Calculated properties

Crystal & Space group & Functional & Remark & Energy of mixing from Sn5HgSe6 and Pb5HgSe6 in the C2/m structure [meV/atom] \\
\hline
Sn₂Pb₃HgSe₆ & C2/m & GGA-PBEsol & doubtful: the cell and its end members may not have kept one structure & 3.496 \\